Calculated properties

compound & space group & functional & mean atomic volume [Å³ per atom] \\
\hline
ordered Sc₀.₅Al₀.₅N & #10 & PET-OMAD-S (machine-learned potential) & 9.8 \\
Sc₂CrS₄ & #12 & HSE06 hybrid DFT & 20.3 \\